{"formula": "S", "sg": "Pm3̄m", "case": "at 1.5 GPa", "xc": "DFT (LDA)", "D(E) averaged from about 0.2 eV below to about 0.2 eV above E_F [states/eV per atom]": 0.460}